Calculated properties

## CaAuGaO4 (space group Pnna, No. 52)
r2SCAN meta-GGA results
density ρ: 6.97 g/cm^3
decomposition energy ΔE_d (compound minus competing phases): 59 meV per atom
atomization energy per atom: 4.60 eV per atom

## Cu3SF (space group P-62c, No. 190)
r²SCAN+rVV10 results
heat of formation: -0.60 eV per atom

## Ba3ScInN4 (space group P-1, No. 2)
r2SCAN meta-GGA results
largest site-resolved magnetic moment: 0.44 μB
net magnetization: 0.00 T
magnitude of the spin polarization at the Fermi level: 0.00 %

## cryolite-type K3DyF6
r2SCAN meta-GGA results
incompressibility: 35 GPa

## FeNiSb (space group F-43m, No. 216), double counting: fixed, bands: r2scan, kelvin: 600
r²SCAN+DMFT at 600 K with a fixed double counting, paramagnetic results
paramagnetic DMFT band gap: 0.0 eV
max. long-lived local moment m_z (DMFT, PM phase): 2.61 μB
largest unscreened (instantaneous) local moment along one axis within DMFT: 2.80 μB

## Al6WO12 (space group R32, No. 155), (11-20) surface plane
r2SCAN meta-GGA results
surface energy: 1.93 J/m^2

## LiBC2O6 (space group I-42d)
r2SCAN meta-GGA results
calculated band gap E_g: 5.62 eV

## KMgSb (space group P4/nmm, No. 129)
r²SCAN+rVV10 results
modulus of elasticity in shear: 16 GPa
tensile modulus: 41 GPa

## nickel tungstate (space group P312, No. 149)
r²SCAN+U results
density ρ: 8.09 g/cm^3

## Ni2WO6 (space group P-3)
r²SCAN+U results
calculated direct gap E_g^dir: 1.44 eV

## Sr3Cu2O4 (space group C2/m, No. 12)
r2SCAN meta-GGA results
heat of formation: -2.05 eV per atom

## CaCr2Se4 (space group Fd-3m, No. 227)
r²SCAN+rVV10 results
heat of formation: -1.12 eV per atom

## LiNbN2 (space group R-3m, No. 166), (0001) surface plane
r2SCAN meta-GGA results
remark: may be polar
surface energy: 1.90 J/m^2

## Nb2O4(SeO3) (space group P-1, No. 2), without spin polarization
r²SCAN+rVV10 results
atomic volume: 13.2 Å3/atom

## TlFeO(CO3) (space group P2_12_12, No. 18)
r²SCAN+U results
magnetic moment: 0.00 μ_B/atom

## MgSn5N4 (space group P-6m2, No. 187)
r²SCAN+rVV10 results
atomic volume: 16.0 Å3/atom